First-principles data

compound  space group  case  functional  remark  result
trigonal W2C  P-31m  Sb solute, chemical potentials bounded by the elemental phases or spontaneous vacancy formation, competing compounds not considered  DFT (r2SCAN)  not checked against measurements; a lower, disordered structure isn't counted; this route is in doubt  activation energy for interstitial diffusion at equilibrium under W-rich conditions, referenced to the most stable site 4.83 eV; activation energy for interstitial diffusion at equilibrium under C-rich conditions, referenced to the most stable site 4.87 eV
RhSi  Pnma  dissolved Cr, rich limits set by the pure elements or spontaneous vacancies, ignoring other compounds  PBEsol on r2SCAN geometries  not checked against measurements  activation energy for interstitial diffusion at equilibrium under Rh-rich conditions, referenced to the most stable site 2.95 eV; activation energy for interstitial diffusion at equilibrium under Si-rich conditions, referenced to the most stable site 4.54 eV
cubic ZrN  Fm-3m  V solute, chemical potentials bounded by the elemental phases or spontaneous vacancy formation, competing compounds not considered  PBEsol on r2SCAN geometries  not checked against measurements  activation energy for interstitial diffusion at equilibrium under Zr-rich conditions, referenced to the most stable site 6.65 eV; activation energy for interstitial diffusion at equilibrium under N-rich conditions, referenced to the most stable site 9.62 eV
cubic WN  Pm-3m  Mg solute, chemical potentials bounded by the elemental phases or spontaneous vacancy formation, competing compounds not considered  PBEsol on r2SCAN geometries  not checked against measurements; this route is in doubt  activation energy for interstitial diffusion at equilibrium under W-rich conditions, referenced to the most stable site 7.74 eV; activation energy for interstitial diffusion at equilibrium under N-rich conditions, referenced to the most stable site 7.74 eV
hexagonal WC  P-6m2  Au solute, chemical potentials bounded by the elemental phases or spontaneous vacancy formation, competing compounds not considered  optB86b-vdW on r2SCAN geometries  not checked against measurements  activation energy for interstitial diffusion at equilibrium under W-rich conditions, referenced to the most stable site 10.26 eV; activation energy for interstitial diffusion at equilibrium under C-rich conditions, referenced to the most stable site 10.75 eV
TiSi  Pnma  dissolved Rh, rich limits set by the pure elements or spontaneous vacancies, ignoring other compounds  optB86b-vdW on r2SCAN geometries  not checked against measurements  activation energy for interstitial diffusion at equilibrium under Ti-rich conditions, referenced to the most stable site 4.53 eV; activation energy for interstitial diffusion at equilibrium under Si-rich conditions, referenced to the most stable site 4.14 eV
Mo3Si  Pm-3n  dissolved Al, rich limits set by the pure elements or spontaneous vacancies, ignoring other compounds  optB86b-vdW on r2SCAN geometries  not checked against measurements; this route is in doubt  activation energy for interstitial diffusion at equilibrium under Mo-rich conditions, referenced to the most stable site 8.09 eV; activation energy for interstitial diffusion at equilibrium under Si-rich conditions, referenced to the most stable site 6.86 eV
cubic HfN  Fm-3m  Os solute, chemical potentials bounded by the elemental phases or spontaneous vacancy formation, competing compounds not considered  RPBE on r2SCAN geometries  not checked against measurements  activation energy for interstitial diffusion at equilibrium under Hf-rich conditions, referenced to the most stable site 5.68 eV; activation energy for interstitial diffusion at equilibrium under N-rich conditions, referenced to the most stable site 6.45 eV
cubic Ta  Im-3m  Pd solute  RPBE on r2SCAN geometries  the same calculation in r2SCAN missed its lab check  equilibrium interstitial diffusion activation energy Q, measured from its lowest-energy site 4.14 eV
ZrB2  P6/mmm  dissolved In, rich limits set by the pure elements or spontaneous vacancies, ignoring other compounds  RPBE on r2SCAN geometries  not checked against measurements; may not be converged with the cell's size; this route is in doubt  activation energy for interstitial diffusion at equilibrium under Zr-rich conditions, referenced to the most stable site 9.92 eV; activation energy for interstitial diffusion at equilibrium under B-rich conditions, referenced to the most stable site 12.53 eV
IrO2  P42/mnm  dissolved Ta, rich limits set by the pure elements or spontaneous vacancies, ignoring other compounds  optB86b-vdW on r2SCAN geometries  not checked against measurements; this route is in doubt  activation energy for interstitial diffusion at equilibrium under Ir-rich conditions, referenced to the most stable site 6.94 eV; activation energy for interstitial diffusion at equilibrium under O-rich conditions, referenced to the most stable site 9.78 eV
trigonal Ta2C  P-3m1  Be solute, chemical potentials bounded by the elemental phases or spontaneous vacancy formation, competing compounds not considered  RPBE on r2SCAN geometries  not checked against measurements  activation energy for interstitial diffusion at equilibrium under Ta-rich conditions, referenced to the most stable site 3.60 eV; activation energy for interstitial diffusion at equilibrium under C-rich conditions, referenced to the most stable site 3.22 eV
orthorhombic ZrSi2  Cmcm  Ga solute, chemical potentials bounded by the elemental phases or spontaneous vacancy formation, competing compounds not considered  RPBE on r2SCAN geometries  not checked against measurements  activation energy for interstitial diffusion at equilibrium under Zr-rich conditions, referenced to the most stable site 4.65 eV; activation energy for interstitial diffusion at equilibrium under Si-rich conditions, referenced to the most stable site 3.82 eV
cubic TiC  Fm-3m  Ir solute, chemical potentials bounded by the elemental phases or spontaneous vacancy formation, competing compounds not considered  RPBE on r2SCAN geometries  not checked against measurements  activation energy for interstitial diffusion at equilibrium under Ti-rich conditions, referenced to the most stable site 6.54 eV; activation energy for interstitial diffusion at equilibrium under C-rich conditions, referenced to the most stable site 7.05 eV
hexagonal HfB2  P6/mmm  Ti solute, chemical potentials bounded by the elemental phases or spontaneous vacancy formation, competing compounds not considered  DFT (r2SCAN)  not checked against measurements; may not be converged with the cell's size; this route is in doubt  activation energy for interstitial diffusion at equilibrium under Hf-rich conditions, referenced to the most stable site 13.14 eV; activation energy for interstitial diffusion at equilibrium under B-rich conditions, referenced to the most stable site 16.35 eV
hexagonal VN  P-6m2  Pd solute, chemical potentials bounded by the elemental phases or spontaneous vacancy formation, competing compounds not considered  optB86b-vdW on r2SCAN geometries  not checked against measurements  activation energy for interstitial diffusion at equilibrium under V-rich conditions, referenced to the most stable site 8.60 eV; activation energy for interstitial diffusion at equilibrium under N-rich conditions, referenced to the most stable site 11.34 eV
cubic ZrC  Fm-3m  Cd solute, chemical potentials bounded by the elemental phases or spontaneous vacancy formation, competing compounds not considered  optB86b-vdW on r2SCAN geometries  not checked against measurements  activation energy for interstitial diffusion at equilibrium under Zr-rich conditions, referenced to the most stable site 7.06 eV; activation energy for interstitial diffusion at equilibrium under C-rich conditions, referenced to the most stable site 5.93 eV
cubic CoSi2  Fm-3m  Be solute, chemical potentials bounded by the elemental phases or spontaneous vacancy formation, competing compounds not considered  DFT (r2SCAN)  not checked against measurements  activation energy for interstitial diffusion at equilibrium under Co-rich conditions, referenced to the most stable site 2.57 eV; activation energy for interstitial diffusion at equilibrium under Si-rich conditions, referenced to the most stable site 3.11 eV
hexagonal TaSi2  P6222  Cr solute, chemical potentials bounded by the elemental phases or spontaneous vacancy formation, competing compounds not considered  optB86b-vdW on r2SCAN geometries  not checked against measurements; this route is in doubt  activation energy for interstitial diffusion at equilibrium under Ta-rich conditions, referenced to the most stable site 3.57 eV; activation energy for interstitial diffusion at equilibrium under Si-rich conditions, referenced to the most stable site 4.91 eV